Calculated properties

Q: What does r2SCAN molecular dynamics give for the sulfur recoil atom in MoS2 (molybdenum sulfide) (2H polytype, 3 Mo bonds, 150-atom cell, 0 K, lattice relaxed with r2SCAN+rVV10, recoil direction [-0.11 -0.89 1 -0.55], 104° from a bond, straight path passing 1.1 Å from the S atom 4.7 Å ahead)?
A: The highest kinetic energy reached by any atom except the primary knock-on atom after a recoil of 6.91 eV is 1.2 eV, the highest kinetic energy reached by any atom except the primary knock-on atom after a recoil of 8.29 eV is 1.3 eV, the highest kinetic energy reached by any atom except the primary knock-on atom after a recoil of 9.95 eV is 0.8 eV, the highest kinetic energy reached by any atom except the primary knock-on atom after a recoil of 11.9 eV is 0.8 eV, the highest kinetic energy reached by any atom except the primary knock-on atom after a recoil of 13.1 eV is 1.2 eV and the highest kinetic energy reached by any atom except the primary knock-on atom after a recoil of 14.3 eV is 1.6 eV.

Task: estimate the r2SCAN molecular dynamics result for the oxygen recoil atom in InGaZnO4 (indium gallium zinc oxide) (layered, Ga/Zn ordering, b < a < c, PKA with 1 Ga and 3 In nearest neighbours, 182 atoms at 0 K, fired in the [-0.93 1 -0.13] direction, 51° from the closest bond, track passing 0.7 Å from the O atom 3.3 Å ahead) (remark: may be off, as a trajectory didn't conserve energy well).
Answer: highest kinetic energy reached by any atom except the primary knock-on atom after a recoil of 20.6 eV 3.1 eV